DFT results

Compound; Symmetry; System; Method; Formation energy per atom [eV/atom]; experiment
AuNaF6; R-3, #148; -; HSE; -1.5; -
NiTeO4; P21/c, #14; -; r²SCAN; -1.1; -
AlP; R3m, #160; -; r²SCAN; -0.7; AlP (F-43m): formation enthalpy = -160 kJ/mol
VU2N4; I4/mmm, #139; NSP calculation; r²SCAN; -1.4; -
Fe2LaBaO6; P4/mmm, #123; -; r2SCAN+U; -2.5; -
Cu3Te2; P4mm, #99; -; r2SCAN+rVV10; 0.0; -
NaCu2VO4; I-42m; no spin; r²SCAN; -1.7; -
HoSI; R-3m, #166; -; GGA-PBE; -1.8; -